r2SCAN ΔSCF on r2SCAN+rVV10 geometries gives a surface Pd atom (bonded to H and 9 Pd; level with the adsorbate-free surface's top heavy atom; one of 2 alike) beside reacted SiH(NMe2)3 (split into C6H18N3Si (on Pd) and H (on Pd)) on adsorbate-free Pd (111) facet (0.95 nm⁻² coverage) (remark: its lab check passed, but had no case like this; other products may be lower) a core-level Pd 3d5/2 binding energy (from the Fermi level, calibrated to one measured line) of 335.13 eV, a core-level Pd 3d5/2 binding-energy shift (relative to the substrate's own line) of 0.05 eV, an initial-state part of the Pd 3d5/2 shift (relative to the substrate's own line) of -0.28 eV and a final-state (screening) part of the Pd 3d5/2 shift (relative to the substrate's own line) of 0.33 eV.